tetragonal InAgSe2, Ga atom occupying an In lattice site (GaIn), 1 in 10 by BEEF-vdW → calculated gap between filled and empty levels 0.023 eV
Ra2TeH2 (101) (I4/mmm, tetragonal), 4.2 Å film by r²SCAN → surface energy 0.43 J/m²
Fe2HoB2 (I4/mmm, tetragonal) by PBEsol+DMFT → largest lasting moment of a d shell in the paramagnet 0.428 μB, largest instantaneous moment of a d shell 1.748 μB, mass enhancement of the quasiparticles 1.541
Hf2MgO5 (Cmcm, orthorhombic) by MACE-MPA-0 (machine-learned potential) → formation energy -3.48 eV per atom
BaO8Cl2 (Fddd, orthorhombic), neutral O-site vacancy (VO) (3-fold site), 44-atom cell by r²SCAN → calculated widest gap near the Fermi level 5.994 eV, calculated gap between filled and empty levels 5.994 eV
tetragonal zircon BiVO4 (I41/amd), Br substituting for O, 1 in 24 by PBEsol+DMFT → largest lasting moment of a d shell in the paramagnet 0.951 μB, largest instantaneous moment of a d shell 1.623 μB
Mn2TiSb (Fm-3m, cubic) by PET-OMat-S (machine-learned potential) → lowest optical phonon at the zone centre (negative if imaginary) 215.8 cm⁻¹
ScMnGe (P4/nmm), (100) surface, 9.5 Å film by BEEF-vdW → density of states within about 0.2 eV of the Fermi level 0.774 states/eV per atom, spin polarisation near the Fermi level -18.63 %, largest spin moment on one atom 2.806 μB
BiO2 (Pnna, orthorhombic), N atom occupying an O lattice site (NO) (2-fold site), 1 in 32 by DFT-LDA → net spin moment of the cell 1 μB, largest spin moment on one atom 0.984 μB
AlCuRhTi (F-43m, cubic), Zn atom occupying an Al lattice site (ZnAl), 1 in 8 by r²SCAN → substitution energy 0.94 eV
In3P2As (Pmn21, orthorhombic) by GGA-PBEsol → transverse speed of sound in a polycrystal 2.446 km/s, elastic Debye temperature 273.4 K
In2ZnS4, 2D slab by HSE → calculated gap between filled and empty levels 0.317 eV
Pd7Pt2 (P-62m, hexagonal), neutral Pd-on-Pt antisite (PdPt), 27-atom cell by r²SCAN → density of states within about 0.4 eV of the Fermi level 1.688 states/eV per atom
Mo5S7SeTe2, I substituting for Te (site 2 of 2) in a sheet, 16.7% I by GGA-PBEsol → net spin moment of the cell 1 μB, largest spin moment on one atom 0.381 μB
ThCaBr6 (Pmma, orthorhombic), 2D slab, 2 layers by SCAN+rVV10 (remark: doubtful: the cell may not be fully relaxed) → calculated smallest direct gap 2.636 eV
GdOs2 (P63/mmc), (10-10) surface, 4.6 Å film by MACE-MPA-0 (machine-learned potential) → surface energy 1.72 J/m²